[r2SCAN+rVV10//rev-vdW-DF2] H2 adsorbed on Mo(321) precovered with 10.8 F per nm², 1.11 nm² cell (remark: the same calculation in rev-vdW-DF2 missed its lab check on clean surfaces; it may split as it lands; it binds differently on the clean surface): ΔE_ads relative to the clean surface (positive = weaker adsorption) = 0.49 eV